DFT results

GaAl2P2Sb (I-4m2, no. 119), at 3 gigapascals by DFT-PBEsol → mean atomic volume 22.2 A^3/atom
GaAlIn3BAs6 (Cm) by PET-OMat-S+D3(BJ) (machine-learned potential) → formation enthalpy -0.09 eV/atom
NaBeP (P63/mmc, no. 194) by MACE-MPA-0 (machine-learned potential) → formation enthalpy -0.48 eV/atom
Pb3SnTe4 (Cmmm) by BEEF-vdW → mean atomic volume 36.0 A^3/atom
InGa2AlO6 (R-3, no. 148), biaxially strained by -0.75% in the (0001) plane by DFT-PBEsol (remark: without LO-TO splitting) → ω_max(Γ) 689 1/cm
AgZn2AlSeS3 (Cm, no. 8) by DFT-PBEsol → conduction-band effective mass 0.17 mₑ
GeSi5N8 (F-43m), +1.6% uniaxial strain along [111] by DFT-r2SCAN → mean atomic volume 8.6 A^3/atom
CaYS2 (P63/mmc, no. 194) by DFT-PBEsol (remark: without LO-TO splitting) → ω_max(Γ) 298 1/cm